First-principles data

Calculations on orthorhombic Al₂Cu in Immm, orthorhombic with GGA-PBE yield a density of states within about 0.2 eV of the Fermi level of 0.356 states/eV per atom.

Calculations on the (110) surface of B2 RuAl in Pm-3m (4.2 Å film) with PBE+SOC yield a density of states within about 0.2 eV of the Fermi level of 1.534 states/eV per atom.

With PET-OMat-S (machine-learned potential), we obtain for orthorhombic Pd₅PtGe₃ in Amm2, orthorhombic a transverse speed of sound in a polycrystal of 1.800 km/s and an elastic Debye temperature of 242.6 K.

With GGA-PBEsol, we obtain for the (010) surface of alpha-PbO2-type GeO2 in Pbcn (13.5 Å film) a calculated band gap of 1.25 eV. Experimentally, bulk GeO2 (rutile, P42/mnm) has a band gap of 4.68 eV.